Simulation summary

At the r2SCAN ΔSCF on r2SCAN+rVV10 geometries level, a surface Ge atom (bonded to 3 Ge, and to Ti of the adsorbate; 0.4 Å below the adsorbate-free surface's top heavy atom) beside the adsorbed product of the step TiCl4 → TiCl3* + Cl* on clean Ge(100)-p(2×2) with buckled dimers (θ = 0.78 nm⁻²) (remark: its lab check passed, but had no case like this; a 3p hole stands in for the 3d one; the product may have lower forms) shows a Ge 3d5/2 BE (vs. E_vac of the adsorbate-free surface, one-point calibration to experiment) of 33.59 eV, a Ge 3d5/2 chemical shift referenced to the substrate's own Ge 3d5/2 line of -0.21 eV, an initial-state contribution to the Ge 3d5/2 core-level shift relative to the substrate peak of -0.13 eV and a ΔBE_final(Ge 3d5/2) vs. substrate peak of -0.08 eV. At the HSE06 ΔSCF on r2SCAN+rVV10 geometries level, a Ge atom (in C8H24GeO2SbSi2; bonded to 2 O and Sb, and to O of the surface) of the adsorbed product of the step O-Ge(OMe)3* + Sb(SiMe3)3 → O-Ge(OMe)2(Sb(SiMe3)2)* + SiMe3(OMe) (earlier: Ge(OMe)4 binds at O-H and loses OMe as MeOH) on low-cristobalite SiO2 (101) facet terminated by single silanols at 4.9/nm² (θ = 0.61 nm⁻²) (remark: its lab check passed, but had no case like this; a 3p hole stands in for the 3d one; the product may have lower forms; less sure, as electrons probably drifted into a level that the hole pulls down) shows a Ge 3d5/2 BE (vs. E_vac of the adsorbate-free surface, one-point calibration to experiment) of 37.10 eV.